DFT results

the transition state of the gas-phase abstraction Cu(dmap)2 + OH → Cu(CH3N(CH3)CH2C(CH3)O)(dmap) + H2O, singlet path; dmap: 1-dimethylamino-2-propoxide by ωB97X-D3(BJ) (remark: spin-contaminated) -> absolute net spin population of the first-reactant fragment 0.30